We ran r2SCAN meta-GGA on intermetallic Pd5Zn6 (Immm) and found that its average interband ε₂ between 800 and 2500 nm is 37.
We ran r2SCAN meta-GGA on the titanium tantalum nitride TiTaN (Pnma) and found that its average interband ε₂ between 800 and 2500 nm is 41.
We ran r2SCAN meta-GGA on the lanthanum nickel ruthenium boride LaNiRuB2 (I-4m2) and found that its average interband ε₂ between 800 and 2500 nm is 24.
When Y4CS3 (Cmmm) is calculated with r2SCAN meta-GGA, the average interband ε₂ between 800 and 2500 nm is 13.
When intermetallic Ag5Au6Sn (Immm) is calculated with r2SCAN meta-GGA, the average interband ε₂ between 800 and 2500 nm is 38.
When the barium magnesium indium germanide BaMgInGe2 (I-4m2) is calculated with r2SCAN meta-GGA, the average interband ε₂ between 800 and 2500 nm is 15.
When the cesium copper selenide Cs3Cu8Se6 (C2/m) is calculated with r2SCAN meta-GGA, the average interband ε₂ between 800 and 2500 nm is 1.2.
We ran r2SCAN+rVV10 on the lanthanum yttrium scandium telluride LaY2ScTe4 (P2/m) and found that its average interband ε₂ between 800 and 2500 nm is 4.5.
When Ca2Zn4Ga3Si (P-4m2) is calculated with r2SCAN meta-GGA, the average interband ε₂ between 800 and 2500 nm is 21.
We ran r2SCAN meta-GGA on intermetallic Nb3V4Sn2 (P-3m1) and found that its average interband ε₂ between 800 and 2500 nm is 37.
We ran r2SCAN+rVV10 on TaNbCTe2 (P3m1) and found that its average interband ε₂ between 800 and 2500 nm is 25.
When CaThB8 (Cmmm) is calculated with r2SCAN meta-GGA, the average interband ε₂ between 800 and 2500 nm is 18.
When the strontium zinc aluminum silicide Sr2Zn3Al4Si (P-4m2) is calculated with r2SCAN meta-GGA, the average interband ε₂ between 800 and 2500 nm is 31.
When intermetallic HfNiPd (Amm2) is calculated with r2SCAN meta-GGA, the average interband ε₂ between 800 and 2500 nm is 26.
We ran r2SCAN meta-GGA on CaPtAs2 (P2/m) and found that its average interband ε₂ between 800 and 2500 nm is 7.7.
When intermetallic Ta3Ga7 (C2/m) is calculated with r2SCAN meta-GGA, the average interband ε₂ between 800 and 2500 nm is 43.
We ran r2SCAN meta-GGA on La8Si5Bi (I-4) and found that its average interband ε₂ between 800 and 2500 nm is 22.
When the yttrium zirconium germanide YZrGe4 (Amm2) is calculated with r2SCAN meta-GGA, the average interband ε₂ between 800 and 2500 nm is 37.
We ran r2SCAN meta-GGA on the zirconium titanium selenide ZrTiSe (P4/nmm) and found that its average interband ε₂ between 800 and 2500 nm is 22.
We ran r2SCAN meta-GGA on the calcium platinum silicide CaPtSi2 (Cmcm) and found that its average interband ε₂ between 800 and 2500 nm is 26.
We ran r2SCAN meta-GGA on intermetallic TaV5 (P63/mmc) and found that its average interband ε₂ between 800 and 2500 nm is 49.
We ran r2SCAN meta-GGA on Hf4ZrZn5 (P4/mmm) and found that its average interband ε₂ between 800 and 2500 nm is 31.
We ran r2SCAN meta-GGA on Y3InO (C2/c) and found that its average interband ε₂ between 800 and 2500 nm is 26.
We ran r2SCAN meta-GGA on Rh6Zn5Sn (Cmmm) and found that its average interband ε₂ between 800 and 2500 nm is 15.